{"compound": "trigonal ordered GaSe₀.₇₅S₀.₂₅", "space_group": "P3m1", "system": "sheared by +3.6% between the [11-20] and [0001] axes", "method": "vdW-DF", "electron effective mass m* [mₑ]": 0.14}
{"compound": "tetragonal Ga₅N₄Sb", "space_group": "I-4m2", "method": "PET-OMAD-S (machine-learned potential)", "formation energy from the elements [eV per atom]": -0.33}